According to r2SCAN on HSE06 geometries, a nearest-neighbor Be_{B}–C_{N} pair in h-boron nitride (at the measured lattice, charge 0, spin 1, about C2v symmetry, nucleus: B with 3 N at 1.44 to 1.45 Å, 3.74 Å from the atom with the most spin, mean of 2 alike) (remark: the ground state is unsure; in a test radical the isotropic part was over 25% off the all-electron value) has an isotropic ¹¹B hyperfine coupling constant of 3.58 MHz and a ¹¹B anisotropic hyperfine constant b (A∥ = a + 2b) of 1.05 MHz.